## LaMn3V4O12 in Im-3, double counting: following, kelvin: 600
PBEsol+DMFT at 600 K results
magnetic ions' share of the states at the poorer edge of the gap by DMFT, taken as 0 if there is no gap or a wide band sets it: 82 %
mean lasting moment of the Mn atoms by DMFT: 4.0 μB

## trigonal Mn2BiSb in P-3m1, double counting: fixed, kelvin: 600
PBEsol+DMFT at 600 K with a fixed double counting results
magnetic ions' share of the states at the poorer edge of the gap by DMFT, taken as 0 if there is no gap or a wide band sets it: 0.0 %

## LaAcTi2O6 in Imm2, double counting: following, kelvin: 600
PBEsol+DMFT at 600 K results
magnetic ions' share of the states at the poorer edge of the gap by DMFT, taken as 0 if there is no gap or a wide band sets it: 0.0 %

## VFe2 in I4/mmm, double counting: fixed, kelvin: 600
PBEsol+DMFT at 600 K with a fixed double counting results
magnetic ions' share of the states at the poorer edge of the gap by DMFT, taken as 0 if there is no gap or a wide band sets it: 0.0 %